Computed values

Crystal, Space group, Case, Theory, Ca Bader charge [e], "Ca site moment, m(Ca) [μ_B]", Trace of the relaxation volume tensor [Å^3], Minimum Ca-Mo distance [Å], Minimum Ca-Si distance [Å]
MoSi2, "I4/mmm, #139", substitutional Ca impurity at the Si site, r²SCAN, 1.10, 0, 13.3, 2.69, 2.71